Computed values

According to r2SCAN, BaPt3CuAu intermetallic in P-6m2, #187 has a calculated density of 14.10 g/cm^3, a cohesive energy of 4.94 eV atom⁻¹ and a Fermi-level density of states of 0.54 per eV per atom.